Calculated properties

BaTiO3 in P4mm, (101) surface, tetragonal perovskite structure, 17.2 Å slab, relaxed in the 1×1 cell, cut between atomic planes 0.05 Å apart, with O outermost on both sides, on one of the slab's two faces, for the Ti atom 1.23 Å below the outermost atom by DFT-r2SCAN (remark: in r2SCAN the structure is unstable, or nearly so, even before it's strained; may depend on the slab's thickness) => shortest Ti-O distance (the higher of its 2 distinct values) 1.733 Å